the reaction Al(CH3CH(CH2)CH3)3F* + RuF4* → Al(CH3CH(CH2)CH3)2F* + Ru(CH3CH(CH2)CH3)F4* on Al/Ru-terminated RuAl(110) by RPBE//rev-vdW-DF2 (remark: this method puts whole depositions too far uphill) → reaction energy E_rxn, non-interacting separate adsorbates -0.89 eV